First-principles data

compound  symmetry  functional  result
SrMgPdGa  R3m  r2SCAN  shortest Mg–Pd distance 2.64 Å; shortest Mg–Ga distance 2.73 Å; shortest Sr–Pd distance 3.01 Å
K2Na2P4O12·2H2O  P-1, #2  r2SCAN  shortest H–O distance 0.97 Å; shortest P–O distance 1.48 Å; shortest Na–O distance 2.36 Å; shortest K–O distance 2.72 Å
CaNaS4Ta  P2_1/m, #11  r2SCAN+rVV10  shortest Ta–S distance 2.25 Å; shortest Na–S distance 2.83 Å; shortest Ca–S distance 2.85 Å
BrCs2I5Pa  I4mm, #107  r2SCAN+rVV10  shortest Pa–Br distance 2.77 Å; shortest Pa–I distance 3.01 Å; shortest Cs–I distance 4.13 Å
Ag3Br6Cl2Re  C2/m, #12  r2SCAN+rVV10  shortest Re–Br distance 2.49 Å; shortest Ag–Cl distance 2.51 Å
AgSnTe2  R-3m, #166  r2SCAN+rVV10  shortest Ag–Te distance 2.96 Å; shortest Sn–Te distance 3.06 Å
NbPV2  Cmcm, #63  r2SCAN  shortest V–P distance 2.36 Å; shortest Nb–P distance 2.58 Å
K3NpSe4  P2/c, #13  r2SCAN+rVV10  shortest Np–Se distance 2.70 Å; shortest K–Se distance 3.15 Å
Li2(UO2)3(P2O7)2  P-1  r2SCAN  shortest P–O distance 1.50 Å; shortest U–O distance 1.76 Å; shortest Li–O distance 1.89 Å
CoIr3  P63/mmc  r2SCAN  shortest Co–Ir distance 2.65 Å
C21H15BrN2S  P-1  r2SCAN+rVV10  shortest C–H distance 1.08 Å; shortest C–N distance 1.31 Å; shortest C–C bond length 1.37 Å; shortest C–S distance 1.72 Å; shortest C–Br distance 1.87 Å
HfMn4In  F-43m  r2SCAN  shortest Mn–Mn bond length 2.56 Å; shortest Hf–Mn distance 3.02 Å; shortest Mn–In distance 3.02 Å
C6H13NO4  P2/c, #13  r2SCAN+rVV10  shortest C–H distance 1.09 Å; shortest H–O distance 1.21 Å; shortest C–O distance 1.23 Å; shortest C–N distance 1.49 Å
AlBa2F11Fe2  P3_2, #145  r2SCAN+U  shortest Al–F distance 1.74 Å; shortest Fe–F distance 1.95 Å; shortest Ba–F distance 2.61 Å
H4Na4PdPt  P4/mmm, #123  r2SCAN  shortest Pt–H distance 1.66 Å; shortest Pd–H distance 1.68 Å; shortest Na–H distance 2.33 Å
Co14FeNi  Amm2, #38  r2SCAN  shortest Co–Co bond length 2.43 Å; shortest Co–Ni distance 2.44 Å; shortest Fe–Co distance 2.48 Å
Pd7Cu4Sn  P-3m1  r2SCAN  shortest Cu–Cu bond length 2.45 Å; shortest Pd–Cu distance 2.54 Å; shortest Pd–Sn distance 2.61 Å
MgUI6  C2/c  r2SCAN+rVV10  shortest Mg–I distance 2.93 Å; shortest U–I distance 3.01 Å
O12PoTl6  R-3, #148  r2SCAN  shortest Po–O distance 2.05 Å; shortest Tl–O distance 2.15 Å
MgPtZr  Pnma, #62  r2SCAN  shortest Zr–Pt distance 2.67 Å; shortest Mg–Pt distance 2.82 Å
TlBa2RuO6  C2/m  r2SCAN  shortest Ru–O distance 1.96 Å; shortest Tl–O distance 2.23 Å; shortest Ba–O distance 2.71 Å
AgMg5O6  C2/m, #12  r2SCAN  shortest Mg–O distance 2.01 Å; shortest Ag–O distance 2.19 Å
Rb2U3TcO12  R-3m  r2SCAN  shortest Tc–O distance 1.98 Å; shortest U–O distance 2.00 Å; shortest Rb–O distance 3.37 Å
BaGaAl  P4/nmm  r2SCAN  shortest Ga–Al distance 2.73 Å; shortest Ba–Ga distance 3.36 Å
ferroelectric AsH2O4Rb  -  r2SCAN  shortest H–O distance 1.03 Å; shortest As–O distance 1.66 Å; shortest Rb–O distance 2.91 Å
B6ScTi2  P6/mmm, #191  r2SCAN  shortest B–B bond length 1.73 Å; shortest Ti–B distance 2.42 Å; shortest Sc–B distance 2.44 Å
Na2PbTcCl8  P2/m  r2SCAN+rVV10  shortest Tc–Cl distance 2.36 Å; shortest Na–Cl distance 2.67 Å; shortest Pb–Cl distance 2.74 Å
Y6P2NS3  C2/m  r2SCAN  shortest Y–N distance 2.47 Å; shortest Y–P distance 2.72 Å; shortest Y–S distance 2.75 Å
La6SbTe5  C2/m  r2SCAN+rVV10  shortest La–Sb distance 3.19 Å; shortest La–Te distance 3.24 Å
Ca4Te3Br2  C2/m  r2SCAN+rVV10  shortest Ca–Br distance 2.93 Å; shortest Ca–Te distance 3.08 Å
Ag4InSn  F-43m, #216  r2SCAN  shortest Ag–Ag bond length 2.77 Å; shortest Ag–In distance 3.26 Å; shortest Ag–Sn distance 3.26 Å
F6MoSn  P-1, #2  r2SCAN+U  shortest Mo–F distance 1.95 Å; shortest Sn–F distance 2.35 Å